At the TM level, Y substituting for Pd in PdIn (#221) (1/16 substitution) shows a N(E) within ~0.4 eV of EF of 0.420 states/eV per atom. According to DFT (PBEsol), Mo3InS3 (#176) has a formation energy of -0.57 eV per atom. At the PET-OMat-S (machine-learned potential) level, Nb2NiPt (#12) shows a bulk modulus K of 204 GPa. At the r2SCAN meta-GGA level, WRh3 (100) (#59) (d_slab = 8.6 Å) shows a surface formation energy of 2.63 J/m^2. According to DFT (PBEsol), a neutral As vacancy (site 2 of 5) in ordered GaP0.375As0.625 (#8) (32-atom cell, μi = μi(pure element)) has an energy of formation of 2.89 eV. At the DFT (PBEsol) level, a neutral Ge vacancy (site 4 of 4) in ordered Ge0.6Si0.4 (#119) (30-atom supercell, Ge-rich conditions) shows an energy of formation of 3.41 eV. According to r2SCAN meta-GGA, a slab cut parallel to the (110) plane of Sr4RhAg2 (about 13 Å thick, orientation given in the ordered crystal's axes, with barium in place of the outermost strontium) has a vacuum work function of 2.28 eV. According to r2SCAN meta-GGA, In substituting for Nb in FeNbF6 (#225) (1/4 substitution) has a unit cell dimension a of 8.039 Å, an average bond length at the dopant site (6 nearest neighbors) of 2.080 Å and a volumetric strain based on volume per atom of 1.726 %. At the TM level, a neutral Mg-on-Au antisite (next to 6 Au and 8 Mg) in Mg4Au3Ge (#123) (32-atom cell, μi = μi(pure element)) (remark: doubtful: it includes the strain energy of another functional's geometry) shows an energy of formation of 0.88 eV. According to DFT-LDA, ZrNi3Ge2 (10-10) (#194) (d_slab = 10.3 Å) (remark: doubtful: it includes the strain energy of another functional's geometry) has a surface formation energy of 2.42 J/m^2. At the DFT (PBEsol) level, a neutral C vacancy in a sheet of NiCuC4N4 (20-atom cell, μi = μi(pure element)) shows an energy of formation of 3.00 eV. According to mBEEF, GeSiC (110) (#109) (d_slab = 3.6 Å) has a theoretical Eg of 0.00 eV. According to HSE06 hybrid DFT, ZrWO4 (110) (#141) (d_slab = 3.5 Å) (remark: doubtful) has a theoretical Eg of 0.22 eV. At the r2SCAN+rVV10 level, Cr substituting for W (site 2 of 2) in NbW2SnS8 (#156) (1/6 substitution) (remark: doubtful: the cells may be in different spin or electronic states, so their differences needn't come from the stated change) shows a N(E) within ~0.4 eV of EF of 0.163 states/eV per atom and a net magnetic moment of the simulation cell (spin only) of 2.489 Bohr magnetons. According to DFT (PBEsol), a neutral Fe-on-Pt antisite in Fe3Co2PtNi6 (#25) (48-atom cell, μi = μi(pure element)) has an energy of formation of 0.55 eV. At the MACE-MPA-0+D3(BJ) (machine-learned potential) level, O substituting for N (site 2 of 4) in SnSi2N4 (#9) (1/16 substitution) shows an energy of substitution of -2.39 eV.